bare Rh(111) surface, surface Rh atom (bonded to 9 Rh, and to Cl of the adsorbate; level with the adsorbate-free surface's top heavy atom; one of 3 alike) beside reacted SiCl2 (split into ClSi (on Rh) and Cl (on Rh)), at a coverage of 1.01/nm² by RPBE ΔSCF on r2SCAN+rVV10 geometries (remark: its lab check passed, but had no case like this; other products may be lower) -> Rh 3d5/2 core-level binding energy relative to E$_{F}$ (calibrated against one experimental peak) 306.90 eV, ΔBE(Rh 3d5/2) vs. the substrate peak -0.32 eV